Computed values

- hexagonal NaZn2 (space group P6/mmm): SevenNet-0 (machine-learned potential) (remark: doubtful: it relaxed to a cell whose proportions differ from the given one's by over 8%) atomic volume 20 A^3/atom
- BeZnO2 (space group P3m1), +0.75% biaxial strain in the (0001) plane: DFT-PBE strain-induced change in total energy 0.735 meV/atom, half-trace of the in-plane stress tensor (compression negative) 1.881 GPa
- trigonal SnPt2S3Se3 (space group P3m1), uniaxial strain ε = +1.5% along [11-20]: r²SCAN+D3(BJ) mean transverse strain ε_trans -0.651 %
- trigonal Ta2WNbP4 (space group P3m1): SevenNet-l3i5 (machine-learned potential) VRH shear modulus G 115.0 GPa, VRH-averaged elastic modulus E 295.6 GPa, elastic constant C11 308.0 GPa, elastic constant C12 138.8 GPa, elastic constant C13 190.8 GPa, elastic constant C33 482.7 GPa
- hexagonal Rb5CuSe3 (space group P-62m), biaxial ε_∥ = +3%, (11-20) plane: DFT-r2SCAN strain-induced change in total energy 3.630 meV/atom, half-trace of the in-plane stress tensor (compression negative) 0.468 GPa
- orthorhombic FeCoNi2 (space group Pmmm), biaxial ε_∥ = -1%, (001) plane: DFT-PBEsol a 2.416 Å, lattice constant b 3.514 Å, unit-cell parameter c 4.918 Å, mass per unit volume 9.232 g/cm^3, mean nearest-neighbour distance 2.416 Å, minimum distance from Ni to its nearest neighbors 2.416 Å
- trigonal PtHgIn (space group P3m1): DFT-PBEsol density of states within about 0.2 eV of the Fermi energy 0.388 states/eV per atom
- CoNi3Ge4 (space group Pm), -3% uniaxial strain along [001], other dimensions held: DFT-PBEsol mean nearest-neighbour distance 2.303 Å, minimum distance from Ni to its nearest neighbors 2.295 Å, maximum first-shell Ni–neighbour separation r_max 2.759 Å